Calculated properties

Q: What does DD-PBE0 on HSE06 geometries give for copper substituting for silicon in β-silicon carbide (3C polytype, charge -2, spin 1/2, about C1 symmetry, nucleus: Si with 4 C at 1.83 to 1.91 Å, 3.05 Å from the atom with the most spin)?
A: The Voronoi atomic spin population ρ is 0.009 electrons.

Q: What does r2SCAN on HSE06 geometries give for the fluorine-titanium pair (F$_{\mathrm{O}}$–Ti$_{\mathrm{Hf}}$) in monoclinic hafnium oxide (charge -1, spin 1, on the O site with 3 Hf at a mean 2.08 Å, about C1 symmetry, nucleus: Hf with 7 O at 2.06 to 2.25 Å, 4.0 Å from the atom with the most spin)?
A: The Voronoi atomic spin population ρ is 0.006 electrons.